| crystal | space group | case | functional | result |
|---|---|---|---|---|
| monoclinic La₂YScO₆ | Cm | (010) surface, film thickness 3.7 Å | optB88-vdW | electron affinity 1.1 eV |
| rhombohedral Hf₂Zr₂WC₅ | R3̄m | N on the C site (N_C) (next to 6 Zr), with 20% nitrogen | DFT-PBE | density of states within about 0.4 eV of the Fermi level 0.258 states/eV per atom |